DFT results

tetragonal Sn₄Pt₄Ba₃ (I4̄2m, tetragonal), La_Ba, 1 in every 9 substituted by HISS => density of states within about 0.4 eV of the Fermi level 0.506 states/eV per atom
monoclinic CoIr₃Zr₄ (Pm, monoclinic) by DFT (LDA) => density of states within about 0.4 eV of the Fermi level 0.682 states/eV per atom
trigonal MoNb₄CN₄ (P3m1, trigonal), Ta_Nb (site 2 of 4), 1 in every 16 substituted by PET-MAD-S 1.6 (machine-learned potential) => substitution energy -0.1 eV
Mg5MnPt6 (Immm) by PBEsol+DMFT => largest lasting moment of a d shell in the paramagnet 3.962 μB, largest instantaneous moment of a d shell 4.053 μB
tetragonal BiCuBa (I4₁md, tetragonal) by DFT-PBEsol => formation energy -0.5 eV per atom
tetragonal Hf₄SiP (P4/mcc, tetragonal), (101)-oriented surface, film thickness 4.0 Å by DFT-r2SCAN => work function 3.5 eV
hexagonal Cu₂Ca₂AsSb (P6̄m2, hexagonal), (112̄0)-oriented surface, film thickness 6.4 Å by r²SCAN+rVV10 => surface energy 1.2 J/m²
monoclinic Sn₂V₂S₃Se₅ (Cm, monoclinic), 2D slab, 1-layer by r²SCAN+D3(BJ) (remark: doubtful) => work function 6.0 eV
trigonal K₂SiH₆ (P3̄m1, trigonal), (112̄0)-oriented surface, film thickness 5.3 Å by r²SCAN+D4 (remark: doubtful: it includes the strain energy of another functional's geometry) => surface energy 0.5 J/m²
orthorhombic GeAs₂ (Pbam, orthorhombic), 2D slab, 1-layer by HSEsol => calculated band gap 1.8 eV [expt.: bulk GeAs2 (orthorhombic GeAs2 type, Pbam): band gap 1.06 eV]
tetragonal Sn₂Nb (I4/mmm, tetragonal), (001)-oriented surface, film thickness 18.5 Å by DFT-PBEsol => surface energy 1.2 J/m²
trigonal PtRuBaO₆ (P312, trigonal), (112̄0)-oriented surface, film thickness 10.5 Å by DFT-HSE06 => largest spin moment on one atom 1.720 μB
orthorhombic CuBa₂O₃ (Immm, orthorhombic), Ru_Cu, 1 in every 5 substituted by DFT-r2SCAN => lattice constant a 3.794 Å, lattice constant b 4.224 Å, lattice constant c 13.04 Å, mean distance from the doped site to its 4 nearest neighbours 1.949 Å, change in volume per atom 2.302 %
monoclinic Ba₄GeBr₄ (C2/m, monoclinic), neutral V_Ba (next to 4 Br and 2 Ge), 27-atom supercell, elemental reference states by r²SCAN+rVV10 (remark: doubtful: it includes the strain energy of another functional's geometry) => formation energy 3.1 eV
orthorhombic Sn₂Cu (Pnma, orthorhombic), (001)-oriented surface, film thickness 17.6 Å by r²SCAN+SOC => density of states within about 0.2 eV of the Fermi level 0.376 states/eV per atom
hexagonal ZnMgSr (P6̄m2, hexagonal), (112̄0)-oriented surface, film thickness 9.6 Å by DFT-HSE06 => calculated band gap 0.0 eV
hexagonal Al₅W (P6₃22, hexagonal), Lu_W, 1 in every 8 substituted by DFT-PBEsol => density of states within about 0.4 eV of the Fermi level 0.261 states/eV per atom
rhombohedral Al₃GaBAs₅ (R3m, rhombohedral), (112̄0)-oriented surface, film thickness 3.9 Å by DFT-PBEsol => surface energy 0.5 J/m²
trigonal V₂WNbS₈ (P3m1, trigonal) by HSE06+D3(BJ) => density of states within about 0.4 eV of the Fermi level 0.111 states/eV per atom, spin polarisation near the Fermi level -38.97 %, largest spin moment on one atom 1.048 μB
Pt3Si (C2/m), Sb substituting for Si, 1 in 8 by MGGAC => density of states within about 0.4 eV of the Fermi level 0.296 states/eV per atom
triclinic ordered In₀.₅Ga₀.₅P (P1, triclinic), Si_Ga (site 2 of 2), 1 in every 8 substituted by r²SCAN+D3(BJ)-ATM => calculated widest gap near the Fermi level 1.439 eV, calculated gap between filled and empty levels 0.000 eV [expt.: undoped In0.5Ga0.5P (alloy, F-43m): band gap 1.9 eV (298 K, direct, random alloy (disordered Ga/In))]
orthorhombic GaInZn₈Y₂ (Immm, orthorhombic) by DFT-r2SCAN => density 6.960 g/cm³, mean distance to the nearest neighbour 2.648 Å, lattice constant a 5.157 Å, lattice constant b 8.425 Å, lattice constant c 9.724 Å, mean distance from Ga to its 8 nearest neighbours 2.723 Å
tetragonal Ru₄TiGe₃ (I4/mmm, tetragonal), (100)-oriented surface, film thickness 4.2 Å by DFT-r2SCAN => density of states within about 0.2 eV of the Fermi level 0.922 states/eV per atom
RbVCl6 (C2/m), (010) surface, 10.3 Å film by DFT-PBEsol => ionization potential 7.2 eV
rhombohedral Ni₅Ba₆O₁₅ (R32, rhombohedral) by LDA+U => largest spin moment on one atom 1.574 μB
cubic Ta₃Ba₄LiO₁₂ (Im3̄m, cubic), neutral V_Ta, 40 atoms per supercell by HISS => calculated gap between filled and empty levels 0.036 eV, net spin moment of the cell 5 μB, largest spin moment on one atom 0.899 μB
Au9Cu (P2/m) by DFT-r2SCAN => calculated band gap 0.0 eV
monoclinic TiSrO₃ (P2₁/m, monoclinic) by DFT-r2SCAN => lattice constant a 5.824 Å, lattice constant b 3.869 Å, lattice constant c 7.847 Å, density 3.710 g/cm³, mean distance to the nearest neighbour 1.956 Å, β of the conventional cell 111.7 ° [expt.: TiSrO3 (Pm-3m): density 5.1 g/cm³ (synthetic, specific gravity)]
Ta2VO6 (P42/mnm), Hf substituting for V, 1 in 4 by DFT-r2SCAN (remark: not the ground state; doubtful) => net spin moment of the cell 11 μB
tetragonal CuRbFCl₂ (I4/mcm, tetragonal) by HSE12s => density of states within about 0.2 eV of the Fermi level 0.161 states/eV per atom
orthorhombic CdBa₂P₂ (Ibam, orthorhombic) by DFT-r2SCAN => formation energy -1.0 eV per atom
alpha-V₂Cu₃O₈ (P1̄, triclinic), Au_Cu (4-fold site), 1 in every 6 substituted by DFT-PBEsol => substitution energy 1.1 eV